monoclinic (P21/c) HfO2 with N on 3.12% of the anion sites and F on 3.12% of the anion sites (σ = 0, Hf32O60N2F2 supercell) was studied in r²SCAN (remark: not checked against measurements), where its ε∞ (mean) equals 4.57.

the tetragonal polymorph of Hf0.5Zr0.5O2 (P42/nmc) with cerium replacing 12.5% of the host cations (coherent with the (111) plane of the polar phase at -2% biaxial strain, in its own most stable orientation, one SQS supercell (Hf14Zr14Ce4O64)) was studied in GGA-PBEsol (remark: not checked against measurements; the tetragonal cell is distorted, and is tetragonal only on average), where its ε∞ (mean) equals 5.64.

Within r2SCAN+rVV10, tetragonal (P42/nmc) Hf0.5Zr0.5O2 with Al on 6.25% of the cation sites and compensating vacancies on 1.56% of the O sites (clamped to the polar phase's (001) plane at +1% biaxial strain, in its own lowest orientation, one quasi-random Hf15Zr15Al2O63 cell) (remark: not checked against measurements; the tetragonal cell is distorted, and is tetragonal only on average) is found to have an ε∞ (mean) of 4.71.

monoclinic HfO2, space group P21/c, doped with aluminum (12.5% of cation sites) and containing 3.12% compensating oxygen vacancies (no applied stress, one SQS realization with cell contents Hf28Al4O62) was studied in GGA-PBEsol (remark: not checked against measurements), where its ε∞ (mean) equals 4.79.

monoclinic (P21/c) HfO2 with Sr on 3.12% of the cation sites and compensating vacancies on 1.56% of the O sites (stress-free, one quasi-random Hf31SrO63 cell) was studied in GGA-PBEsol (remark: not checked against measurements), where its ε∞ (mean) equals 4.89.

Within r2SCAN+rVV10, tetragonal (P42/nmc) ZrO2 with Dy on 6.25% of the cation sites and compensating vacancies on 1.56% of the O sites (stress-free, one quasi-random Zr30Dy2O63 cell) (remark: not checked against measurements) is found to have an ε∞ (mean) of 5.05.

Within LDA, Zn-doped, O-deficient tetragonal Hf0.5Zr0.5O2 (P42/nmc) with Zn on 3.12% of cation sites and compensating vacancies on 1.56% of O sites (no applied stress, one SQS realization with cell contents Zr16Hf15ZnO63) (remark: not checked against measurements) is found to have an ε∞ (mean) of 5.36.

Within GGA-PBEsol, tetragonal (P42/nmc) ZrO2 co-doped with 12.5 at.% Y and 6.25 at.% Mo (cation basis) (no applied stress, one SQS realization with cell contents Zr26Y4Mo2O64) (remark: not checked against measurements; the tetragonal cell is distorted, and is tetragonal only on average) is found to have an ε∞ (mean) of 5.56.